Simulation summary

[r2SCAN] PdNi₃ (space group I4/mmm), on the lattice of Pt3Pd: mean distance to the nearest neighbour = 2.775 Å, mean distance from the Ni site to its 12 nearest neighbours = 2.778 Å
[HSE06] Al6PAs2Sb3 (space group P3m1): theoretical band gap = 1.1 eV
[PBEsol] indium(III) arsenate (InAsO₄) (space group I-4): formation energy = -1.3 eV per atom; vs observed: InAsO4 (phase not stated): formation enthalpy -233.8 kcal/mol (298 K)
[mBEEF] RhFeSi₂ (space group P4/mmm): theoretical band gap = 0.0 eV
[r2SCAN] LuCuSSe (space group P3m1) (remark: without LO-TO splitting): highest zone-center phonon = 325 cm⁻¹
[optB86b-vdW] Hf2TaNbC4 (space group P2/m): formation energy = -0.9 eV per atom
[LDA (VWN)] Al₅W (space group R32), +1.2% uniaxial strain along [1-100]: density of states within about 0.2 eV of the Fermi level = 0.263 states/eV per atom
[N12] MgAs₂O₆ (space group C2/m): hole mass (harmonic mean over directions) = 3.046 m_e
[PBEsol+U+SOC] Ca2Mn3As2O2 (space group I-4m2): magnetic moment = 0.5 μB per atom
[PBEsol] In₂AgBaGe (space group Imm2), on the lattice of BaMgIn2Ge: mean distance to the nearest neighbour = 2.951 Å, mean distance from the Ag site to its 4 nearest neighbours = 2.857 Å
[r2SCAN] InScCs₂Te₄ (space group C2): density = 4.303 g/cm³, mean distance to the nearest neighbour = 3.106 Å, lattice constant a = 8.594 Å, lattice constant b = 13.57 Å, lattice constant c = 6.763 Å, β of the conventional cell = 113.7 °
[WC] BaCrF6 (space group R-3m), at 12 GPa: magnetic moment = 0.2 μB per atom
[PBEsol] Zr4ZnSnC2 (space group P-6m2): elastic constant C33 = 210.5 GPa, elastic constant C44 = 45.61 GPa, Poisson's ratio (Hill average) = 0.287, longitudinal speed of sound in a polycrystal = 5.522 km/s, transverse speed of sound in a polycrystal = 3.018 km/s, elastic Debye temperature = 388.9 K
[PET-OMat-S (machine-learned potential)] AlTi₃Co₄ (space group Im-3m): formation energy = -0.5 eV per atom
[LDA] Fe3Ge (space group Fm-3m), +1% biaxial strain in the (110) plane: theoretical band gap = 0.0 eV
[AM05] InSc₂N₃ (space group Immm): theoretical band gap = 1.1 eV